| Formula | Space group | Functional | Result |
|---|---|---|---|
| TiTa2Al2C4 | R-3m | r²SCAN | E_f -0.54 eV atom⁻¹ |
| Ca2IrH5 | I4mm | HSE06 | calculated lowest direct bandgap 1.59 eV |
| Y2OsHg | Fm-3m | r²SCAN+rVV10 | volume 21.8 A^3/atom |
| KMg2Pt | Cmcm | r²SCAN+rVV10 | volume 26.8 A^3/atom |